Calculated properties

Within DFT (LDA), (Na, Ta) co-substituted perovskite BaTiO3 (2 Na on Ba sites and 2 Ta on Ti sites per 8 formula units) (one quasirandom supercell, unstressed, monoclinic Cm, pseudocubic a ≤ b ≤ c, single domain at T = 0 K under constant strain) (remark: the same calculation in r2SCAN+rVV10 missed its lab check; seems to include a switch that may be irreversible; the cell is polar, so this may be a frozen ferroelectric's response) is found to have an effective dielectric constant along the b axis over a ±1 MV/cm field range of 185, an induced polarization along b at 1 MV/cm (stiffer sense) of 7.13 μC/cm², an energy storage density at 1 MV/cm along b, in the stiffer direction of 3.30 J/cm³, a P_ind along b at 1 MV/cm (softer field polarity) of 25.41 μC/cm² and an energy storage density at 1 MV/cm along b, in the softer direction of 4.84 J/cm³.
Within DFT-PBEsol, an anatase cell of 16 TiO2 units in which vanadium replaces 1 of the titanium atoms and nitrogen replaces 1 of the oxygen atoms (lowest-energy arrangement found, stress-free, space group Pm, axes of the ideal anatase cell with a ≤ b, single domain at 0 K, clamped strain) (remark: the same calculation in r2SCAN+rVV10 missed its lab check) is found to have an effective dielectric constant along the b axis over a ±1 MV/cm field range of 60.4, an induced polarization along b at 1 MV/cm (stiffer sense) of 5.24 μC/cm², an energy storage density at 1 MV/cm along b, in the stiffer direction of 2.59 J/cm³, a P_ind along b at 1 MV/cm (softer field polarity) of 5.28 μC/cm² and an energy storage density at 1 MV/cm along b, in the softer direction of 2.62 J/cm³.
Within DFT (LDA), a (001) superlattice composed of the perovskites BaTiO3 and CaTiO3 (1 and 1 cation planes in turn, stress-free, space group Aem2, pseudocubic axes a ≤ b, single domain at 0 K and fixed strain) (remark: the same calculation in r2SCAN+rVV10 missed its lab check; the cell is polar, so this may be a frozen ferroelectric's response) is found to have a dielectric constant perpendicular to the layers from a finite difference between ±1 MV/cm of 141, a change in cross-plane polarization from 0 to 1 MV/cm of 12.37 μC/cm² and an energy storage density at 1 MV/cm perpendicular to the layers of 5.49 J/cm³.
GdScO3 (perovskite) (monodomain epitaxial (111) film, misfit strain -2%, P21/c symmetry, a ≤ b ≤ c in pseudocubic notation, at 0 K and constant strain) was studied in DFT-PBEsol (remark: not checked against measurements), where its relative permittivity normal to the film between −1 and +1 MV/cm equals 26.0, its out-of-plane induced polarization at 1 MV/cm equals 2.22 μC/cm² and its energy stored per unit volume at a through-thickness field of 1 MV/cm equals 1.11 J/cm³.